formula & symmetry & case & method & remark & result \\
\hline
Ru2Ir3Zn & P4/mmm, tetragonal & - & vdW-DF-cx & - & electronic density of states near the Fermi level (within about 0.2 eV) 0.729 states/eV per atom \\
Sc3Pt2Sn3 & P31m, trigonal & neutral scandium on the tin site (Sc_{Sn}), 24-atom supercell, elemental reference states & r²SCAN & - & E_f -0.3 eV \\
SrAgCu2(11-20) slab & R3m, rhombohedral & 6.4 Å thin film & r²SCAN & - & γ_surf 0.9 J/m² \\
SrMg6Ag2 & P4/mmm, tetragonal & potassium on the strontium site (K_{Sr}), 1/4 substitution & LDA & doubtful: it includes the strain energy of another functional's geometry & energy of substitution 1.4 eV \\
Mg2HfGa5 & I4/mmm & - & GGA-PBEsol & without LO-TO splitting & highest Γ-point phonon frequency 325 cm-1 \\
Rh4CoGa5 & P4/mmm, tetragonal & - & HSE & - & total magnetic moment per atom 0.1 μB per atom \\
SnPtTa4S12 & P-1, triclinic & - & SOGGA & doubtful: it includes the strain energy of another functional's geometry & enthalpy of mixing ΔH_mix from the C2/m end members PtTa2S6 and SnTa2S6 3.389 meV/atom \\
ZrSnS2Se2 & P3m1, trigonal & arsenic on the sulfur site (As_{S}) (next to 3 Zr), 1/8 substitution & rev-vdW-DF2 & - & calculated highest occupied to lowest unoccupied eigenvalue gap 0.000 eV \\
TaIr2Ga & I4/mmm & - & PET-MAD-S 1.6 (machine-learned potential) & - & formation energy per atom -0.7 eV per atom \\
Pd3Tl2Se2 & R-3m, rhombohedral & phosphorus on the selenium site (P_{Se}), 1/8 substitution & PET-MAD-S 1.6 (machine-learned potential) & - & energy of substitution 0.7 eV \\
Ti2NbSi2 & P4/mbm, tetragonal & zirconium on the titanium site (Zr_{Ti}), 1/12 substitution & r2SCAN+rVV10 & doubtful: it includes the strain energy of another functional's geometry & energy of substitution 0.0 eV \\
Fe4Co4Pt & Imm2, orthorhombic & - & EAM (force field) & - & elastic-constant Debye temperature TD 271.3 K \\
YAuAgIn & F-43m, cubic & - & LDA & doubtful: it includes the strain energy of another functional's geometry & formation energy per atom -0.6 eV per atom \\
A15 V3Ir & Pm-3n, cubic & tungsten on the iridium site (W_{Ir}), 1/8 substitution & r2SCAN+SOC & doubtful: it includes the strain energy of another functional's geometry & energy of substitution 2.1 eV \\
Zr4ZnGa & P4/mcc & - & MS-PBEl & - & calculated band gap Eg 0.0 eV \\
Co3Ni2(10-11) slab & R-3m, rhombohedral & 8.5 Å thin film & GAM & doubtful: it includes the strain energy of another functional's geometry & γ_surf 2.5 J/m² \\